Calculated properties

[hybrid DFT (HSE06)] corundum (Al2O3), Al vacancy next to H in an interstitial position, charge -1, spin 1/2, about C1 symmetry, nucleus: Al with 6 O at 1.85 to 1.97 Å, 3.99 Å from the atom with the most spin (remark: the isotropic part lacks core polarization): principal ²⁷Al hyperfine value (smallest in size) = 2.17 MHz, principal ²⁷Al hyperfine value (middle in size) = 2.24 MHz, principal ²⁷Al hyperfine value (largest in size) = 7.98 MHz